Simulation summary

## Pb₂Bi₂O₅ (C2/m, monoclinic)
r2SCAN+rVV10 results
principal EFG component V_zz at Bi: -52.43 10²¹ V/m²
Bi quadrupolar asymmetry parameter η_Q: 0.19
absolute value of the ²⁰⁹Bi quadrupole coupling eQV_zz/h: 534.99 MHz